InBiTe (Pnma)
functional: AMSET without the carriers' screening of phonons (r²SCAN's bands fitted to HSE06's, with spin-orbit coupling)
electron mobility at room temperature (AMSET): 518 cm²/(V s)
AMSET power factor at room temperature and optimal electron doping: 14.7 μW/(cm K²)
Seebeck coefficient calculated with AMSET at room temperature and an electron concentration of 10¹⁹ cm⁻³: -182 μV/K
maximum n-type thermoelectric figure of merit at room temperature for an assumed κL: 0.35
μe (AMSET, 300 K, second-best axis): 593 cm²/(V s)
inverse electron lifetime due to polar phonons in the impurity-free crystal at room temperature: 16.6 per ps

Ga4Sb2S9 (P-3c1)
functional: AMSET without the carriers' screening of phonons (r²SCAN's bands fitted to HSE06's, with spin-orbit coupling)
electron mobility at room temperature (AMSET): 32 cm²/(V s)
AMSET power factor at room temperature and optimal electron doping: 3.0 μW/(cm K²)
Seebeck coefficient calculated with AMSET at room temperature and an electron concentration of 10¹⁹ cm⁻³: -227 μV/K
maximum n-type thermoelectric figure of merit at room temperature for an assumed κL: 0.08
μe (AMSET, 300 K, second-best axis): 33 cm²/(V s)
inverse electron lifetime due to polar phonons in the impurity-free crystal at room temperature: 72.4 per ps

SnMgCu2Te4 (I-42m)
functional: AMSET without the carriers' screening of phonons (r²SCAN's bands fitted to HSE06's, with spin-orbit coupling)
electron mobility at room temperature (AMSET): 662 cm²/(V s)
AMSET power factor at room temperature and optimal electron doping: 18.0 μW/(cm K²)
Seebeck coefficient calculated with AMSET at room temperature and an electron concentration of 10¹⁹ cm⁻³: -199 μV/K
maximum n-type thermoelectric figure of merit at room temperature for an assumed κL: 0.42
μe (AMSET, 300 K, second-best axis): 653 cm²/(V s)
inverse electron lifetime due to polar phonons in the impurity-free crystal at room temperature: 9.8 per ps

GaCdSbTe (Pmn21), temperature: 300, bands: hse06, carriers: electrons, doping: 19
functional: AMSET without the carriers' screening of phonons (r²SCAN's bands fitted to HSE06's, with spin-orbit coupling)
electron mobility at room temperature (AMSET): 2565 cm²/(V s)
μe (AMSET, 300 K, second-best axis): 2436 cm²/(V s)
polar optical phonon (POP) fraction of intrinsic electron scattering at room temperature: 96 %
inverse electron lifetime due to polar phonons in the impurity-free crystal at room temperature: 9.3 per ps
μn from AMSET at room temperature and 10¹⁹ electrons/cm³: 841 cm²/(V s)
electrical conductivity σ calculated with AMSET for 10¹⁹ cm⁻³ electron doping at room temperature: 1347 S/cm

ZnCd2Se3 (Imm2)
functional: AMSET without the carriers' screening of phonons (r²SCAN's bands fitted to HSE06's, with spin-orbit coupling)
electron mobility at room temperature (AMSET): 418 cm²/(V s)
AMSET power factor at room temperature and optimal electron doping: 2.7 μW/(cm K²)
Seebeck coefficient calculated with AMSET at room temperature and an electron concentration of 10¹⁹ cm⁻³: -83 μV/K
maximum n-type thermoelectric figure of merit at room temperature for an assumed κL: 0.08
μe (AMSET, 300 K, second-best axis): 420 cm²/(V s)
inverse electron lifetime due to polar phonons in the impurity-free crystal at room temperature: 32.5 per ps

Ni3Nb2Se8 (Pbam), temperature: 300, bands: hse06, carriers: electrons, doping: 19
functional: AMSET without the carriers' screening of phonons (r²SCAN's bands fitted to HSE06's, with spin-orbit coupling)
electron mobility at room temperature (AMSET): 364 cm²/(V s)
μe (AMSET, 300 K, second-best axis): 292 cm²/(V s)
polar optical phonon (POP) fraction of intrinsic electron scattering at room temperature: 90 %
inverse electron lifetime due to polar phonons in the impurity-free crystal at room temperature: 9.4 per ps
μn from AMSET at room temperature and 10¹⁹ electrons/cm³: 178 cm²/(V s)
electrical conductivity σ calculated with AMSET for 10¹⁹ cm⁻³ electron doping at room temperature: 285 S/cm

SnBeK2Te4 (I-42m)
functional: AMSET without the carriers' screening of phonons (r²SCAN's bands fitted to HSE06's, with spin-orbit coupling)
electron mobility at room temperature (AMSET): 31 cm²/(V s)
AMSET power factor at room temperature and optimal electron doping: 2.3 μW/(cm K²)
Seebeck coefficient calculated with AMSET at room temperature and an electron concentration of 10¹⁹ cm⁻³: -220 μV/K
maximum n-type thermoelectric figure of merit at room temperature for an assumed κL: 0.06
μe (AMSET, 300 K, second-best axis): 38 cm²/(V s)
inverse electron lifetime due to polar phonons in the impurity-free crystal at room temperature: 104.2 per ps

Be4Te3Se (P-4m2)
functional: AMSET without the carriers' screening of phonons (r²SCAN's bands fitted to HSE06's, with spin-orbit coupling)
electron mobility at room temperature (AMSET): 408 cm²/(V s)
AMSET power factor at room temperature and optimal electron doping: 7.7 μW/(cm K²)
Seebeck coefficient calculated with AMSET at room temperature and an electron concentration of 10¹⁹ cm⁻³: -205 μV/K
maximum n-type thermoelectric figure of merit at room temperature for an assumed κL: 0.18
μe (AMSET, 300 K, second-best axis): 546 cm²/(V s)
inverse electron lifetime due to polar phonons in the impurity-free crystal at room temperature: 7.7 per ps

delafossite CuAlO2 (R-3m), temperature: 300, carriers: electrons, doping: 19
functional: AMSET in r²SCAN
electron mobility at room temperature (AMSET): 105 cm²/(V s)
Seebeck coefficient calculated with AMSET at room temperature and an electron concentration of 10¹⁹ cm⁻³: -260 μV/K
AMSET power factor at room temperature and optimal electron doping: 5.6 μW/(cm K²)

CdBaO2 (Pnma), temperature: 300, carriers: electrons, doping: 19
functional: AMSET in r²SCAN with spin-orbit coupling
electron mobility at room temperature (AMSET): 92 cm²/(V s)
Seebeck coefficient calculated with AMSET at room temperature and an electron concentration of 10¹⁹ cm⁻³: -134 μV/K
AMSET power factor at room temperature and optimal electron doping: 3.4 μW/(cm K²)